Calculated properties

PtAg2Cu3 (Pmmm), (110) surface, 4.4 Å film
functional: r2SCAN+SOC
remark: doubtful
E_vac − E_F: 4.88 eV

PtAsN (P2_13, #198)
functional: TASK
m_e*: 0.32 m_0